First-principles data

rhombohedral Fe₂CoMn in R3m, (0001) biaxial strain, ε = -1.5% by DFT (PBE) (remark: doubtful) => magnetic moment 0.88 μB per atom